Al2BeSiN4 [Pmn2_1]; HSE06; calculated Eg^dir: 6.51 eV
Sn2Na2Se3 [P2_1/c]; HSE06; calculated Eg^dir: 1.94 eV; bandgap calculated with spin–orbit coupling (SOC): 1.55 eV